First-principles data

compound; symmetry; functional; remark; E_mix (ref. Mg2Zn4Se4STe and Cd2Zn4Se4STe, both P1) [meV/atom]
MgCdZn4Se4STe; P1; B1WC; doubtful: it includes the strain energy of another functional's geometry; 3.284